NaH2P3O6F6 (space group Cc)
functional: r²SCAN+rVV10
cell volume per atom: 14 Å^3/atom

copper mercury palladium oxide Cu2HgPdO4 (space group C2)
functional: r²SCAN
cell volume per atom: 13 Å^3/atom

Sr2MgPoO6 (space group R-3)
functional: r²SCAN
cell volume per atom: 13 Å^3/atom

palladium chloride PdCl3 (space group P3_112)
functional: r²SCAN+rVV10
cell volume per atom: 22 Å^3/atom

magnesium iron molybdenum oxide Mg2FeMoO6 (space group P1)
functional: r²SCAN+U
cell volume per atom: 11 Å^3/atom

NaSbSe2 (space group P2/c)
functional: r²SCAN+rVV10
cell volume per atom: 27 Å^3/atom

intermetallic Sm7Ag33In8 (space group R3m)
functional: r²SCAN
cell volume per atom: 20 Å^3/atom

chalcopyrite MnSiP2
functional: r²SCAN
cell volume per atom: 20 Å^3/atom

potassium palladium boride KPd4B4 (space group I4/m)
functional: GGA-PBE
cell volume per atom: 14 Å^3/atom

Li4Ca3Si2N6 (space group P-1)
functional: GGA-PBEsol
cell volume per atom: 11 Å^3/atom

cobalt molybdenum nitride Co7Mo9N16 (space group P-3m1)
functional: r²SCAN
cell volume per atom: 10 Å^3/atom

magnesium iron nickel hydride MgFeNi6H2 (space group Fm-3m)
functional: r²SCAN
cell volume per atom: 9 Å^3/atom

yttrium magnesium sulfide Y4MgS7 (space group Cm)
functional: r²SCAN
cell volume per atom: 22 Å^3/atom

lanthanum rhodium sulfide LaRhS3 (space group Pnma)
functional: GGA-PBE
cell volume per atom: 20 Å^3/atom

lithium manganese palladium germanide LiMnPdGe (space group F-43m)
functional: GGA-PBE
cell volume per atom: 14 Å^3/atom

silver lutetium telluride AgLuTe2 (space group R-3m)
functional: HSE
cell volume per atom: 29 Å^3/atom